Calculated properties

Crystal & System & Theory & Remark & Result \\
\hline
amorphous MoO3 with 4.1 OH per nm² (a model of molybdenum's native oxide) & reaction O-[C4H12NSi]* + MoO2Cl2 → O-MoOCl2(O[C4H12NSi])* at a full inhibitor layer of bis(dimethylamino)dimethylsilane (bound by SiMe2(NMe2)2 + H* → SiC4H12N* + C2H7N; 2.0 per nm²), 1.46 nm² cell & r2SCAN+rVV10 & one patch of a glass that a learned potential made & reacting Si-O distance at the transition state (shorter of two) 1.89 Å; reacting Si-O distance at the transition state (longer of two) 1.97 Å; reacting Mo-O distance at the transition state 2.18 Å \\
amorphous SiO2 with 4.1 OH per nm² & reaction O-[C3H9Si]* + Cu(hfac)2 → O-Cu(hfac)* + [C3H9Si]hfac (Cu(hfac)2 = bis(hexafluoroacetylacetonato)copper) at a full inhibitor layer of (dimethylamino)trimethylsilane (bound by SiMe3(NMe2) + H* → SiC3H9* + C2H7N; 2.8 per nm²), 1.45 nm² cell & r2SCAN+rVV10 & one patch of a glass that a learned potential made; the slab has a lower form & reacting Si-O distance at the transition state (shorter of two) 2.15 Å; reacting Si-O distance at the transition state (longer of two) 2.19 Å; reacting Cu-O distance at the transition state (shortest of 3) 1.97 Å; reacting Cu-O distance at the transition state (longest of 3) 2.30 Å \\